Simulation summary

According to r²SCAN+U, the (001) surface of Sr4MoO6 in C2/c (ending in Sr over 2 O, from the bulk band edges) has an electron affinity χ of 1.51 eV.
At the DFT-HSE06 level, the (110) surface of Hf3O3N2 in Cmcm (ending in 2 N over O, from the bulk band edges) shows an electron affinity χ of 1.75 eV.
At the DFT-HSE06 level, a (101) slab of guanajuatite (Bi₂Se₃) (outermost layer Se, subsurface Se, from the bulk band edges) shows an electron affinity χ of 4.62 eV.
At the DFT-HSE06 level, the Ir₂RuBa₄O₁₀(010) surface in Cmc2₁, No. 36 (outermost layer 2 O, subsurface 2 Ba and RuIrO₂, from the bulk band edges) shows an electron affinity χ of 1.84 eV.
At the r²SCAN+rVV10 level, the Ca₅TeSe₄(110) surface in I4/m, No. 87 (outermost layer CaSe, subsurface CaSe and CaSe, from the bulk band edges) shows an electron affinity χ of 2.52 eV.
According to DFT-r2SCAN, the ZrSr₆O₈(210) surface in Fm-3m, No. 225 (outermost layer O, subsurface Sr₂ZrO₂, from the bulk band edges) has an electron affinity χ of 0.56 eV.
At the DFT-HSE06 level, the Hg₃MgSe₄(100) surface in P-43m, No. 215 (outermost layer half a plane of Hg, subsurface 2 Se, from the bulk band edges) shows an electron affinity χ of 5.13 eV.
At the DFT-r2SCAN level, the (010) surface of LaPtO3 in Pbcm (ending in LaO2 over Pt, from the bulk band edges) shows an electron affinity χ of 4.76 eV.